Simulation summary

decomposition step of surface-bound cyclic CH(CH2CH3)CH2CH2CH2CH2 to cyclic C(CH2CH3)CH2CH2CH2CH2 plus adsorbed H on Ir(100) / optB88-vdW//rev-vdW-DF2 (remark: not checked against measurements) / reaction energy (each species adsorbed separately): -0.03 eV
Si(100)(2×1) with two Cl atoms per dimer (one on each Si), etch step (*Si)2SnCl2 + Cl2(g) → (*Si)SnCl3 + *SiCl (Cl2 breaking the Sn-Si back bond; once the site has reacted with 1 Cl2; Sn in place of the reacting Si atom), 1.18 nm² supercell / r2SCAN+rVV10 (remark: not checked against measurements; includes the strain of a crowded layer; other bonds change too) / reaction energy (from the separated reactants to the product): -2.68 eV
α-cristobalite SiO2(101) slab with 4.9 single Si–OH groups per square nanometer of surface, reaction O-GaEt(OH)* + H2O → O-Ga(OH)2* + C2H6 (co-reactant's ligand exchange; following O-H* + GaEt3 → O-GaEt2* + C2H6 and then O-GaEt2* + H2O → O-GaEt(OH)* + C2H6; the grafted Ga is bonded to one O and one OH of the surface), 1.63 nm² surface cell / HSE06-D3(BJ)//r2SCAN+rVV10 with a CCSD(T) cluster correction (remark: not checked against measurements) / reaction energy (from the separated reactants to the separated products): -0.03 eV / reaction energy (from the separated reactants to the adsorbed products, before desorption): -0.35 eV / desorption energy of the gaseous product: 0.31 eV
Al(C2H5)3Br* + ZrBr3* → Al(C2H5)2Br* + Zr(C2H5)Br3* on the Al-terminated (110) surface of D0₂₃ ZrAl3 / optB88-vdW//rev-vdW-DF2 (remark: this method puts whole depositions too far uphill) / reaction energy (each species adsorbed separately): -0.92 eV
reaction CH2CCH* + O* → CHCCH* + OH* on the Rh(100) surface / RPBE//rev-vdW-DF2 (remark: not checked against measurements) / reaction energy (each species adsorbed separately): 0.15 eV
adsorbed BH3 → adsorbed BH2 + adsorbed H on Ru(10-15) bearing 2.4 Me-amd ligands per nm², 1.69 nm² cell, Me-amd: N,N'-dimethylacetamidinate / r2SCAN+rVV10//rev-vdW-DF2 (remark: not checked against measurements) / reaction energy (each species adsorbed separately): -0.44 eV
dissociation of adsorbed Al(CH2CHCH2)I into Al(CH2CHCH2)* and I* on Al-terminated NiAl(100) / rev-vdW-DF2 (remark: this method puts whole depositions too far uphill) / reaction energy (each species adsorbed separately): -0.32 eV